Simulation summary

LiCaNiF$_{6}$ (lithium calcium nickel fluoride) in No. 15 by DFT-r2SCAN => specific energy as a cathode for Li 682 Wh/kg